Ge2LaRu2 (I4/mmm, tetragonal) by r²SCAN -> volume per atom 18.8 Å³ per atom
CN5Nb4Ti2 (P1, triclinic) by r²SCAN -> unit-cell parameter a 4.366 Å, length of lattice vector b 5.361 Å, c-axis length 6.186 Å
FeCo3Al2 (P4/mmm) by rVV10 -> average DOS within approximately ±0.4 eV of the Fermi level 0.501 states/eV per atom, degree of spin polarisation around EF -10.41 %, largest local magnetic moment (spin contribution) 2.766 Bohr magnetons
NaO12Sr4Ta3 (Im-3m, cubic) by HSE06+BSE -> Eb^exc of the direct-exciton ground state 0.778 eV, energy of the first bright exciton 4.147 eV, n(589 nm) with excitonic effects 2.158
Al2Ga4P3Sb3 (Pm, monoclinic), neutral V_Sb (next to 1 Al and 3 Ga), supercell size: 24 atoms, reference: pure elements by MACE-MPA-0 (machine-learned potential) -> E_form 2.02 eV
MAX-phase CGaTa2, Ag_Ga, substitution level 1/8 by r²SCAN -> unit-cell parameter a 3.112 Å, c-axis length 13.64 Å, average bond length at the dopant site (12 nearest neighbors) 2.989 Å, ΔV_atom/V_atom 0.927 %
AgAlSeSO8 (Cm) by MACE-MPA-0 (machine-learned potential) -> volume per atom 14.0 Å³ per atom
In8Te3Se3S2 (Pm) by HSE06+D3(BJ) -> calculated largest energy gap near the Fermi level 1.140 eV, calculated occupied-unoccupied gap 1.140 eV
FrK2NbO4(100) surface (I-42m, tetragonal), film thickness 16.2 Å by PBEsol (remark: doubtful: the cell isn't fully relaxed) -> γ_surf 0.34 J m-2
Ba4Ga2O (P2_1/m, monoclinic) by HSE06 -> average DOS within approximately ±0.4 eV of the Fermi level 0.615 states/eV per atom
La2Ru3Ni (R-3m), neutral Ni vacancy, 24-atom cell, from the pure elements by r2SCAN+rVV10 -> E_form 1.51 eV
Pb6S5Te(100) surface (C2/m, monoclinic), film thickness 10.4 Å by MACE-MPA-0 (machine-learned potential) -> γ_surf 0.24 J m-2
AuPt2Te3 (P-3m1, trigonal), S_Te, substitution level 1/18 by r²SCAN -> average DOS within approximately ±0.4 eV of the Fermi level 0.364 states/eV per atom
CrMnIrSi (F-43m), (110) surface, 8.2 Å film by PBEsol (remark: doubtful) -> γ_surf 2.40 J m-2
ordered In0.125Al0.875P0.5As0.5 (Pm, monoclinic), Ge_P (site 2 of 4), substitution level 1/16 by HSE06 (remark: doubtful: it includes the strain energy of another functional's geometry) -> ΔE_sub 2.76 eV
ordered In0.75Al0.25As (P-4m2, tetragonal), Sn_In (site 1 of 2), substitution level 1/12 by PBEsol -> calculated occupied-unoccupied gap 0.000 eV
L10 CoPt (P4/mmm), Mn substituting for Pt, 25% Mn by r2SCAN+SOC -> average DOS within approximately ±0.4 eV of the Fermi level 0.598 states/eV per atom, total spin magnetic moment of the cell 13.21 Bohr magnetons, largest local magnetic moment (spin contribution) 3.880 Bohr magnetons, highest atom-resolved orbital moment mL in absolute value 0.076 Bohr magnetons
GaSbTe3 (P2_1/m, monoclinic), 2D sheet, layer count 2 by rVV10 -> cleavage energy 0.35 J m-2
BeSb2Sn, (110)-cut slab, thickness ≈ 11 Å, indices referred to the ordered cell, As substituted for the outermost Sb by v2-sregTM -> valence band maximum below the vacuum level 4.79 eV
TiRuP (P-62m) by HSE06 (remark: doubtful: it includes the strain energy of another functional's geometry) -> ΔEf -1.22 eV per atom
CdK2P2Rb2 (R-3m, rhombohedral) by r²SCAN -> ΔEf -0.45 eV per atom
CaFeMnSi2 (I-4m2, tetragonal) by r2SCAN+rVV10 -> average DOS within approximately ±0.4 eV of the Fermi level 0.460 states/eV per atom, degree of spin polarisation around EF -15.94 %, largest local magnetic moment (spin contribution) 2.683 Bohr magnetons
AgIn4AlTe8 (P-42m), Sb substituting for Te (next to 1 Ag and 2 In), 1 in 16 by HSE06 (remark: doubtful: it includes the strain energy of another functional's geometry) -> ΔE_sub 1.34 eV
Pt2SSe5V (Cm, monoclinic) by rVV10 -> ΔEf -0.44 eV per atom
CaCO3 (P-1), (001) surface, 6.2 Å film by PBEsol -> electron affinity χ 1.42 eV
PdRu3Si3Zr2 (Amm2, orthorhombic) by PBEsol -> bulk modulus B0 213 GPa
Mg12S10SeTe (C2, monoclinic) by HSE06 -> calculated band gap Eg 3.58 eV
Nb2Se2Te4W (P3m1, trigonal), neutral V_Se (site 2 of 2), supercell size: 36 atoms, reference: pure elements by PET-OMAD-S (machine-learned potential) (remark: doubtful: it includes the strain energy of another functional's geometry) -> E_form 3.69 eV
ScSe2Y (P4/mmm, tetragonal), Te_Se (next to 2 Sc and 4 Y), substitution level 1/16 by LDA (remark: doubtful: it includes the strain energy of another functional's geometry) -> ΔE_sub 1.37 eV
Ba5SnS6 (C2/m) by HSE06 -> ΔEf -1.97 eV per atom
F6Na2Ti (P-31m, trigonal) by r²SCAN -> ΔEf -3.47 eV per atom
Cu2MnS4Si(100) surface (I-42m, tetragonal), film thickness 13.2 Å by HSE06 -> largest local magnetic moment (spin contribution) 4.347 Bohr magnetons